HSE run on Al₂InAsSb₂ in Imm2, (010) surface, 12.9 Å thin film finished: calculated band gap = 1.27 eV
HSE run on Pb4GeTe5 in R-3m, (11-20) surface, 8.9 Å film finished: calculated band gap = 1.29 eV